{"compound": "Cu3Co", "space_group": "P-6m2", "method": "optB88-vdW", "remark": "doubtful: it includes the strain energy of another functional's geometry", "formation energy [eV per atom]": 0.10}